According to r²SCAN+rVV10, orthorhombic neodymium tritelluride (NdTe$_3$) [Cmcm] has a mean Bader charge (Nd) of 1.69 e and a mean Bader charge (Te) of -0.56 e. At the r²SCAN level, rhombohedral Nb$_2$Cr$_3$Si [R$\bar{3}$m] shows a resistivity times mean free path along worst axis of 16.3 ×10⁻¹⁶ Ω m². According to r²SCAN, MgAu6Zn5 [Immm] has a formation energy of -0.3 eV/atom. According to r²SCAN, cubic Ni$_6$Pd$_2$N [Fm$\bar{3}$m] has a formation energy of 0.1 eV/atom. According to r²SCAN + spin-orbit coupling, tetragonal Rb$_2$KOBr [P4/mmm] has a r2SCAN gap with the coupling of 0.98 eV. According to r²SCAN, monoclinic Sc$_8$C$_5$ [C2/m] has an electrons per atom (filled shells, Sc 3d) of 1.7, an electrons per atom (filled shells, C 2p) of 3.5 and a band centre from the Fermi level (filled shells, C 2p) of -2.27 eV. According to r²SCAN+rVV10, triclinic C$_7$H$_{10}$ClN$_3$O$_3$S [P$\bar{1}$] has an electron density of states mass of 9.1 m_e, an effective density of conduction states at 300 K of 6.9e+20 per cm³, a distance to the next conduction band of 0.15 eV, a hole mass of 3.6 m_e, a hole density of states mass of 4.3 m_e and an effective density of valence states at 300 K of 2.2e+20 per cm³. At the r²SCAN level, monoclinic K$_2$IrH$_2$F$_8$ [P2$_1$/c] shows a mean spins with what they induce (Ir) of 1 μB. At the r²SCAN+rVV10 level, monoclinic Na$_3$Ca$_2$NpSe$_6$ [C2/m] shows a volume of 25 Å³/atom. At the r²SCAN level, hexagonal BaPd$_6$Si$_4$ [P$\bar{6}$m2] shows a wavelength (dip in reflectance) of 510 nm and a reflectance (dip in reflectance) of 42 %. According to r²SCAN, monoclinic Mg$_3$ZnGa$_4$ [C2/m] has a plasma frequency of 7.18 eV, a rms Fermi velocity of 10.5 ×10⁵ m/s, a resistivity times mean free path of 10.5 ×10⁻¹⁶ Ω m², a lowest plasma frequency of 5.95 eV, a highest plasma frequency of 8.48 eV and a resistivity times mean free path along best axis of 8.00 ×10⁻¹⁶ Ω m². According to r²SCAN, monoclinic CsAsO$_3$ [P2$_1$/c] has a mean electron effective mass of 0.59 m_e. According to r²SCAN, YCuBN [P4/nmm] has an interband ε2 (3 eV) of 3.5 and an interband ε2 (5 eV) of 6.5. At the r²SCAN+rVV10 level, Sb-121 Moessbauer spectrometry of orthorhombic Ca$_3$AlSb$_3$ [Cmce] shows a mean isomer shift against InSb of 1.29 mm/s. According to r²SCAN, Y2WMnSi2C [Cm] has a sizes of spin moments (with spin-orbit coupling, Mn) of 2.15 μB. At the r²SCAN+U level, tetragonal AgNiPdF$_6$ [P4$_2$nm] shows a mean Bader charge (Ag) of 1.18 e, a mean Bader charge (Ni) of 1.52 e, a mean Bader charge (Pd) of 1.42 e and a mean Bader charge (F) of -0.69 e. According to r²SCAN+U, monoclinic ZnMn$_3$O(PO$_4$)$_3$ [P2$_1$/m] has an electrons per atom (filled shells, Zn 3d) of 10, a band centre from the valence band top (filled shells, Zn 3d) of -6.15 eV, an electrons per atom (filled shells, Mn 3d) of 4.9, a band centre from the valence band top (filled shells, Mn 3d) of -3.81 eV, an electrons per atom (filled shells, P 3p) of 1.0 and a band centre from the valence band top (filled shells, P 3p) of -6.26 eV. According to r²SCAN, ADP (ammonium dihydrogen phosphate) [I$\bar{4}$2d] has a formation energy of -1.3 eV/atom. When it is measured, the formation enthalpy is -346.75 kcal/mol (298 K). At the r²SCAN+rVV10 level, C11H12FIN4O3 [P1] shows a formation energy of -0.3 eV/atom. According to r²SCAN, orthorhombic Sr$_2$MgPt$_2$Al [Ibam] has a mean Bader basin volume (Sr) of 21.3 Å³, a mean Bader basin volume (Mg) of 6.7 Å³, a mean Bader basin volume (Pt) of 43.3 Å³ and a mean Bader basin volume (Al) of 8.4 Å³. At the r²SCAN level, Na4MgGe2Se6 [C2] shows a gap slope with pressure of 18.5 meV/GPa, a calculated gap slope with log volume of -0.55 eV, a calculated least direct gap slope with log volume of -0.62 eV and a hydrostatic bulk modulus of 30.0 GPa. According to r²SCAN+rVV10, orthorhombic FrCuCm$_2$S$_4$ [Cmcm] has a field gradient Vzz (Fr) of -13.9 ×10²¹ V/m², a field gradient's asymmetry (Fr) of 0.94, a field gradient Vzz (Cu) of -2.92 ×10²¹ V/m², a field gradient's asymmetry (Cu) of 0.22, a quadrupole coupling size (Cu) of 15.5 MHz and a highest NQR line (Cu) of 7.83 MHz. At the r²SCAN level, Y3CoSn [P21/m] shows a nearest neighbours (Co–Co) of 2.27 Å, a nearest neighbours (Y–Co) of 2.71 Å and a nearest neighbours (Y–Sn) of 3.19 Å. At the r²SCAN level, orthorhombic La$_6$Au$_5$Ge [Immm] shows a permittivity at 633 nm (ε1) of -7.7 and a permittivity at 633 nm (ε2) of 14.